DFT results

ZnTe, diffusion of interstitial N, charge state -1 by r²SCAN (remark: The final single points moved r2SCAN's barrier by +0.13 eV, so it depends on the k-points, or on which electronic state a run finds; this method missed its lab check) → migration energy barrier for 3D percolation 0.80 eV
Zr2Cu (I4/mmm), (101) surface, ending in half a plane of Cu over Zr by r²SCAN → surface relaxation Δz of the outer Cu atoms (relative to the slab center, outward positive) -0.20 Å
C40 TaGe₂, (0001) facet, top layer TaGe₂, then TaGe₂ by r²SCAN → surface energy σ 1.9 J/m2
MgHfN₂ (R-3m, No. 166), (10-17) facet, top layer a half layer of Mg, then N, from the bulk band edges by r²SCAN → electron affinity χ 2.2 eV
AcSF (P4/nmm, No. 129), Acᵢ by r²SCAN with HSE06 band edges (remark: further charges may be stable) → no-phonon line energy for hole trapping by the defect in charge state +2 2.59 eV, Franck–Condon relaxation energy on hole trapping by the +2 charge state 0.67 eV, average phonon energy for hole capture in charge state +2 30 meV, classical nonradiative hole-trapping barrier (defect charge +2 before capture) 1.38 eV, PL peak position for radiative hole capture by the +2 charge state 1.92 eV, spectral width of the emission at T = 300 K (h⁺ capture, initial q = +2) 0.46 eV
alpha-La₂W₂O₉, vanadium at the W position, on the 2i (0.34, 0.35, 0.8) site by r²SCAN with HSE06 band edges → unpaired-electron count n_unp at a net charge of +1 0.00, unpaired-electron count n_unp at a net charge of -1 0.00, unpaired-electron count n_unp at a net charge of -2 1
orthorhombic perovskite LaGaO₃, (1 0 0) facet, top layer O, then LaGaO by r²SCAN → surface relaxation Δz of the outer O atoms (relative to the slab center, outward positive) -0.26 Å
wurtzite SiC, V_Si by r²SCAN with HSE06 band edges → unpaired-electron count n_unp at a net charge of +2 0.00, unpaired-electron count n_unp at a net charge of +1 1, unpaired-electron count n_unp at a net charge of -1 3, unpaired-electron count n_unp at a net charge of -2 2, unpaired-electron count n_unp at a net charge of -3 1, unpaired-electron count n_unp at a net charge of -4 0.00